First-principles data

According to vdW-DF2, HfBr₄ adsorbed on Ru(0001) precovered with 1 ML H in fcc hollows (non-dissociative adsorption, θ = 0.99 nm⁻²) (remark: not checked against measurements) has an adsorption energy E_ads (negative = exothermic) of -0.47 eV.